Computed values

At the rev-vdW-DF2 level, the reaction MoHCp(CO)* → MoCp(CO)* + H* on Mo(110) (remark: this method puts whole depositions too far uphill; close to its periodic image, so may depend on the cell's size) shows a ΔrE for separately adsorbed species of 0.10 eV.

At the optB88-vdW//rev-vdW-DF2 level, the reaction Co(CH3C(O)CHC(CH2)O)(acac)* → Co(acac)* + CH3C(O)CHC(CH2)O* on Co/Si-terminated CoSi(100) (acac: acetylacetonate) (remark: this method puts whole depositions too far uphill) shows a ΔrE for separately adsorbed species of -0.71 eV.

At the RPBE//rev-vdW-DF2 level, the conversion of adsorbed CH2C(C)NCHC and adsorbed oxygen into adsorbed CHC(C)NCHC and adsorbed OH on Ni(111) (remark: not checked against measurements) shows a ΔrE for separately adsorbed species of 0.35 eV.

At the r2SCAN+rVV10//rev-vdW-DF2 level, CH2NH2* → CH2NH* + H* on Ru(10-15) (remark: not checked against measurements) shows a ΔrE for separately adsorbed species of -0.35 eV.

At the r2SCAN on r2SCAN+rVV10 geometries level, the reaction Ta-O + NH3 → Ta-NH2 + H-O of one molecule with one Ta-O bond in a-Ta2O5 (at one 2.04 Å bond picked for a low transition state, with the attacked Ta bonded to 6 O, and the leaving O to 2 Ta at an angle of 110° to the bond) (remark: the same calculation in r2SCAN+rVV10 missed its lab check on reaction energies; a learned potential made the glass; other bonds change too; the search is unsure in glasses with a metal; the attacked bond doesn't fully break) shows an energy of the product minus that of the free molecule plus the empty glass of 0.27 eV.

According to RPBE//rev-vdW-DF2, the reaction Al(CH3)Cl* → Al(CH3)* + Cl* on Al-terminated θ-CuAl2(001) (remark: this method puts whole depositions too far uphill) has a ΔrE for separately adsorbed species of 0.20 eV.

At the RPBE//rev-vdW-DF2 level, the surface reaction Al(CH3)3_ads → Al(CH3)2_ads + CH3_ads at the Al/Co-terminated (110) surface of CoAl (remark: this method puts whole depositions too far uphill) shows a ΔrE for separately adsorbed species of -0.69 eV.

According to ωB97M-V//r2SCAN+rVV10, the reaction SiHCl(g) → SiHCl* (addition to dangling bonds; one Si atom bonds to the bare site) at a bare Si atom at a step's edge on otherwise H-covered 4H-SiC(000-1) with bilayer steps (a neighbouring Si bears H, 2.62 nm² cell) (remark: not checked against measurements) has an E_rxn (product vs. separated reactants) of -2.17 eV.

According to r2SCAN+rVV10//rev-vdW-DF2, CH3CH2I* → C2H5* + I* on Rh(111) (remark: not checked against measurements; the slab's lower magnetic state isn't used) has a ΔrE for separately adsorbed species of -1.40 eV.

At the r2SCAN+rVV10//rev-vdW-DF2 level, the reaction Ir(Cp)* → Ir* + (Cp)* on Al/Ir-terminated IrAl(110) (remark: this method puts whole depositions too far uphill) shows a ΔrE for separately adsorbed species of 1.15 eV.

At the RPBE//rev-vdW-DF2 level, CH3OH(a) → CH3(a) + OH(a) at the Al-terminated Al3Ta(110) surface (remark: not checked against measurements) shows a ΔrE for separately adsorbed species of -1.55 eV.

At the optB88-vdW//r2SCAN+rVV10 level, the reaction O-H* + Ti(NMe2)4 → O-Ti(NMe2)3* + HNMe2 (Ti(NMe2)4 = tetrakis(dimethylamido)titanium) on amorphous Al2O3 with 7.2 OH per nm² (1.11 nm² cell) (remark: not checked against measurements; one patch of a glass that a learned potential made; other bonds change too; the slab has a lower form) shows a net reaction energy with reactants and products at infinite separation of -2.06 eV.